compound; symmetry; method; remark; energy of mixing from Pb and Zn in the Fm-3m structure [meV/atom]
ZnPb; P4/mmm; RPBE; doubtful: the cell and its end members may not have kept one structure; 199.0